| Formula | Space group | Theory | Resistivity times mean free path along worst axis [×10⁻¹⁶ Ω m²] |
|---|---|---|---|
| W2BeB | Amm2 | DFT (r2SCAN) | 11.3 |